Computed values

Task: estimate the PBEsol result for RbMgCrCl6 (rubidium magnesium chromium chloride) (space group P312) (remark: doubtful: two programs disagree under PBEsol).
Answer: effective mass of electrons 6.82 m_e

Task: estimate the HSE06 result for CdGeBr4 (space group C2/m).
Answer: calculated min. direct gap 3.599 eV

Q: What does LDA (VWN) give for the Fe-Co-Al compound Fe5CoAl2 (space group Pbam) (on the lattice of Fe5CoGa2)?
A: The calculated VBM–CBM gap is 0.0 eV.

Task: estimate the PBEsol result for GaGe (gallium germanide) (space group F-43m) (on the lattice of SnGe) (remark: without LO-TO splitting).
Answer: ω_max(Γ) 138 1/cm

Task: estimate the revM11 result for ordered Ba0.75Sr0.25PdTe (space group C2) (+1.5% biaxial strain in the (010) plane).
Answer: calculated VBM–CBM gap 4.8 eV

Q: What does r2SCAN+rVV10 give for Zr6NiBi2 (space group P-62m)?
A: The formation enthalpy is -0.5 eV per atom.

Q: What does MVS give for orthoenstatite-type MgGeO3?
A: The effective mass of electrons is 0.39 m_e.

Task: estimate the revTPSS result for CsLiLaRuO6 (space group F-43m).
Answer: DOS near EF (about ±0.2 eV) 0.518 states/eV per atom